First-principles data

crystal & system & theory & remark & core-level Ga 2p3/2 binding-energy shift (relative to the substrate's own line) [eV] \\
\hline
bare GaN(10-10) & surface Ga atom (bonded to 3 N, and to Cl of the adsorbate; 0.2 Å below the adsorbate-free surface's top heavy atom; one of 2 alike) beside reacted SiHCl3 (split into Cl2HSi (on Ga and N) and Cl (on Ga)), coverage 1.01 per nm² & PBEsol ΔSCF on r2SCAN+rVV10 geometries & its lab check passed, but had no case like this; other products may be lower & 0.42 \\